| formula | symmetry | functional | remark | LiAgIn2S4–LiAgIn2Se4 mixing energy (I-4 endmembers as reference) [meV per atom] |
|---|---|---|---|---|
| AgIn2LiS2Se2 | C2 | LAK | doubtful: it includes the strain energy of another functional's geometry | 4.672 |